First-principles data

Formula, Symmetry, System, Theory, Remark, Result
loss of OH⁺ from gaseous SiCl2(OH)⁺ to leave neutral SiCl2, -, -, ωB97M-V//ωB97X-D3(BJ), not checked against measurements, dissociation energy (T = 0 K) 8.98 eV
Ru(0001) (clean), -, "band of the bend of OH bonded to three Ru (2 modes per cell) at the reacting site after the step H2O → OH* + H* (H2O dissociates at a bond to H), cell covering 1.0 square nanometres", DFT-PBEsol, such values missed their lab check in r2SCAN+rVV10; the product may have lower forms, mean harmonic wavenumber weighted by IR intensity 473 cm^-1
anatase TiO2, I41/amd, "Zr on Ti's site, with the pure elements as reservoirs", r2SCAN with HSE06 band edges, not checked against measurements, "defect formation energy at mid-gap -0.72 eV; energetically most favorable charge state, Fermi level halfway between VBM and CBM 0.00 e"
Al(CH3)* + H* → CH4* + Al* on RuAl(100) (Al termination), -, -, rev-vdW-DF2, this method puts whole depositions too far uphill, ΔE_r (each adsorbed species calculated separately) -0.24 eV
a-Al2O3 slab with 7.2 surface OH per nm², -, "reaction [C8H17S]* + Mo(CO)6 → [C8H17S]Mo(CO)5* + CO at a full inhibitor layer of 1-octanethiol (bound by OctSH + OH* → C8H17S* + H2O; 4.5 per nm²), less one molecule per cell,, cell footprint 1.11 nm²", r2SCAN+rVV10, not checked against measurements; one patch of a glass that a learned potential made; the slab has a lower form, adsorbed-product state energy with respect to the isolated reactants 0.70 eV; reaction energy between isolated reactants and isolated products 0.84 eV
"dehydrated surface of amorphous SiO2 bearing strained, exposed Si centers and 1.4 free OH groups per square nanometer", -, "BCl3 adsorbed, cell footprint 1.45 nm²", ωB97M-V//r2SCAN+rVV10, not checked against measurements; one patch of a glass that a learned potential made; the slab has a lower form, non-dissociative adsorption energy (negative if bound) -0.67 eV
zinc blende BAs, -, "Cl at the As position (Cl_As), charge q = 0, 2S = 2", DFT-r2SCAN, -, on-site force constant of Cl along the softest direction 3.5 eV/Å²; Cl self-force constant in the principal direction of intermediate stiffness 8.0 eV/Å²; Cl self-force constant along the stiffest principal axis 10.7 eV/Å²
TiN(100) (clean surface), -, "reaction [C6H3N3]H* + RuO4 → [C6H3N3]ORuO2(OH)* at a full inhibitor layer of benzotriazole (bound by benzotriazole → C6H4N3* + ½ H2; 5.0 per nm²), less one molecule per cell,, cell footprint 1.78 nm²", r2SCAN+rVV10, not checked against measurements, apparent activation energy relative to the separated reactants 0.30 eV; adsorbed-product state energy with respect to the isolated reactants -1.58 eV
complex formation in water (HF + [TiOF4]²⁻ → [TiF5(OH)]²⁻), -, -, ωB97M-V/SMD//B3LYP-D4 with 12 explicit outer waters plus a DLPNO-CCSD(T) correction found without them, "not checked against measurements, and ωB97M-V/SMD's mean absolute error on binding constants is 1.8 log units", log K at 25 °C 2.4
the reaction CHNH2* → CHNH* + H* on Mo(110), -, -, harmonic transition-state theory on optB88-vdW//rev-vdW-DF2, the same calculation in rev-vdW-DF2 missed its lab check on barriers, "log10(k_f/s⁻¹) at 200 °C 6.8; log10(k_f/s⁻¹) at 300 °C 8.0; log10(k_f/s⁻¹) at 400 °C 8.8; log10 of the reverse rate constant in s⁻¹ at 300 °C, per site at unit coverages -3.1"
aqueous-phase ligand exchange [Ni(C2O4)(H2O)4] + C2O4²⁻ → [Ni(C2O4)2(H2O)2]²⁻ + 2 H2O, -, "ligand, in any protonation state: oxalate", ωB97M-V/C-PCM//B3LYP-D4 with no outer waters, the same calculation in ωB97M-V/SMD missed its lab check, log10 of the stability constant at 25 °C 14.3
hydrogenated a-SiC containing 42 atom % H (Si40C44H60 supercell), -, "one N2 molecule, at rest in the deepest energy well of a single cell, centered 2.3 Å from the closest atom of the undisturbed matrix, with a closest contact of 2.43 Å between N and H", r2SCAN+rVV10, the glass is a bond-switching model, "highest harmonic vibrational wavenumber of the guest in the rigid glass 2470 cm^-1; guest harm. vib. freq. (2nd highest, glass fixed) 190 cm^-1; 3rd highest harmonic normal-mode frequency of the gas species with the glass network fixed 190 cm^-1; harmonic vibrational frequency of the guest's 4th highest mode with the glass atoms frozen 140 cm^-1; harmonic vibrational frequency of the guest's 5th highest mode with the glass atoms frozen 100 cm^-1; harmonic vibrational frequency of the guest's 6th highest mode with the glass atoms frozen 50 cm^-1"
gaseous ZrCl4(SMe2), -, name: tetrachloro(dimethyl sulfide)zirconium, B2GP-PLYP-D3(BJ)//ωB97X-D3(BJ), not checked against measurements, ionisation energy (vertical) 9.93 eV; adiabatic ionisation energy (cation relaxes to weakly associated fragments) 9.01 eV; vertical electron affinity (VEA) 0.81 eV; adiabatic electron affinity (EA_a) 1.24 eV; vertical electron detachment energy of the anion 1.59 eV
diamond-cubic Ge, Fd-3m, "Ca on Ge's site, with the pure elements as reservoirs", DFT-HSE06, an unsure finite-size correction; not checked against measurements, "defect formation energy at mid-gap 1.89 eV; energetically most favorable charge state, Fermi level halfway between VBM and CBM -2 e; formation energy at the VBM for charge state -1 2.37 eV; formation energy at the VBM for charge state -2 2.64 eV"
interstitial H near SiO2 on the (0001) and (000-1) faces of 4H-SiC, -, "4.1 Å into the amorphous SiO2 from interface 2, the C face, (000-1), of 4H-SiC against SiO2, bonded to 1 O at charge +1, bonded to 1 Si at charge -1, Fermi level at the VBM of 4H-SiC, against H2 molecules", DFT-HSE06, one site in one model; not checked against measurements, formation energy of the defect with charge q = +1 -1.47 eV; formation energy of the defect with charge q = 0 2.34 eV; formation energy of the defect with charge q = -1 4.50 eV
Cl-covered Ge(001)-2×1, -, "reaction SiCl2(g) + Cl* → SiCl3* (insertion in a surface bond) at a surface Sn atom next to Ge, cell cross-section 2.56 nm² parallel to the surface", r2SCAN+rVV10, not checked against measurements; no saddle was found, activation energy from the start of the reaction path 0.00 eV
amorphous In-Ga-Zn oxide (In:Ga:Zn = 2:3:1), -, "O atom (bonded to 1 In and 2 Ga; to 3 Ga without the defect; 2.52 Å from the defect) at interstitial H (charge -1; as H on metal; nearest metals Ga at 1.5 Å, Ga at 1.9 Å, Ga at 3.1 Å, Ga at 3.6 Å and In at 3.8 Å)", DFT-r2SCAN, such values missed their lab check; a learned potential made the glass; usually not the lowest form at this charge; includes a lasting rearrangement of the glass, ¹⁷O C_Q 2.66 MHz; quadrupolar asymmetry parameter η_Q 0.51
Ag at the coherent Cu(111)/bilayer h-BN interface, -, "solute coverage 1 atom per 0.66 nm², 1:1 coincidence cell, 0° rotation, BN strained 0.7% and 0.7%", r2SCAN+rVV10, "not checked against measurements; an idealized interface, with no sites tried inside the BN", "impurity segregation energy from substitutional solution in bulk copper, energetically most favourable site (negative if bound) -0.52 eV"
reaction Al(Me-amd)* → Al* + Me-amd* on Al/Ir-terminated IrAl(110), -, "Me-amd: N,N'-dimethylacetamidinate", harmonic transition-state theory on rev-vdW-DF2, this method missed its lab check on barriers; the saddle has no imaginary mode on a rigid slab; DFT didn't follow the whole path, "log10(k_f/s⁻¹) at 200 °C -2.8; log10(k_f/s⁻¹) at 300 °C -0.5; log10(k_f/s⁻¹) at 400 °C 1.1; log10 of the reverse rate constant in s⁻¹ at 300 °C, per site at unit coverages 10.0"
formation of [Hf(HO2)(OH)3(H2O)2] and H2O from [Hf(OH)4(H2O)2] and H2O2 in aqueous solution, -, "ligand, in any protonation state: peroxide", PBE0-D3(BJ)/SMD//B3LYP-D4 with no outer waters, "not checked against measurements, and ωB97M-V/SMD's mean absolute error on binding constants is 8.1 log units", log K at 25 °C -0.3
isolated neutral K–Ag diatomic system, -, in the lowest electronic state located, scalar-relativistic r2SCAN, -, HOMO level at 0.25 Å separation -8.02 eV; HOMO level at 0.3 Å separation -7.50 eV; HOMO level at 0.35 Å separation -5.77 eV; HOMO level at 0.4 Å separation -4.78 eV; HOMO level at 0.45 Å separation -1.81 eV; HOMO level at 0.5 Å separation -2.28 eV
gas-phase dissociative ionization e⁻ + IrCp(CNMe) → Ir(CNMe) + Cp⁺ + 2 e⁻, -, CNMe: methyl isocyanide, B2GP-PLYP-D3(BJ)//ωB97X-D3(BJ), not checked against measurements; a ground state's spin is unsure, thermodynamic threshold (T = 0 K) 11.40 eV
hexagonal GaN, -, Cr at the Ga position (Cr_Ga), DD-RSH-CAM, -, d_NN(Cr–N) at q = +1 1.86 angstrom; off-center displacement of Cr (charge state +1) 0.02 angstrom; d_NN(Cr–N) at q = 0 1.95 angstrom; off-center displacement of Cr (charge state 0) 0.06 angstrom; d_NN(Cr–N) at q = -1 2.06 angstrom; off-center displacement of Cr (charge state -1) 0.02 angstrom
amorphous InGaZnO4 with 6.9 OH per nm², -, "O atom (bonded to H and C; donating an H bond to O) of intact adsorbed acetic acid, coverage 0.86 per nm²", r2SCAN ΔSCF on r2SCAN+rVV10 geometries, "its lab check passed, but had no case like this; one small patch, and a learned potential made the glass; the surface is metastable, as it has a lower form", O 1s core-electron binding energy (CEBE) from the adsorbate-free substrate's vacuum level on a scale anchored to one measured line 538.30 eV; XPS chemical shift of O 1s from the substrate component 3.76 eV; initial-state term of ΔE_B(O 1s) relative to the substrate line 2.10 eV; final-state contribution to the O 1s core-level shift relative to the substrate peak 1.66 eV